Simulation summary

| formula | system | method | remark | ground-state Bader charge of Al [e] | shift in the QTAIM atomic charge of Al from its value in the defect-free crystal [e] |
|---|---|---|---|---|---|
| aluminum nitride | complex formed by H in an interstitial position and the N vacancy, charge -2, atom: Al with 1 H at 1.63 Å and 3 N at 1.97 to 2.02 Å, 1.6 Å from the defect | DFT-r2SCAN | the vacancy's electrons may be shared out unevenly | 2.26 | -0.14 |